- (CH$_3$)$_3$CNH$_2$ adsorbed on Mo(110) already carrying 10.7 CO adsorbates per square nanometre, slab area 1.12 × 10⁻¹⁴ cm² per cell: RPBE//rev-vdW-DF2 (remark: the same calculation in rev-vdW-DF2 missed its lab check on clean surfaces) E$_{ad}$ (negative = bound) 0.04 eV
- Ru (P6$_3$/mmc, no. 194), random distribution of Nb on the Ru sublattice, concentration of 6.2 per 100 host sites: r2SCAN on PBEsol geometries DOS at E$_F$ 0.77 states/(eV atom)